Compound  Space group  Case  Functional  Remark  Result
Mg3O8P2  No. 64  (001) biaxial strain, ε = +1%  DFT-r2SCAN  -  energy relative to the unstrained cell 1.190 meV/atom; mean in-plane stress, positive in tension 2.329 GPa
Ag2BiK3NaSb  No. 1  -  DFT (LDA)  doubtful: it includes the strain energy of another functional's geometry  energy relative to the Pm order with 48% unlike pairs 1.871 meV/atom
Ag2Ca3Ga  No. 123  (100) biaxial strain, ε = +1%  DFT (LDA)  -  density of states within about 0.2 eV of the Fermi level 0.615 states/eV per atom
Cd4HgSe6Zn  No. 156  -  PET-OMAD-S (machine-learned potential)  -  lowest optical phonon at the zone centre (negative if imaginary) 18.47 cm⁻¹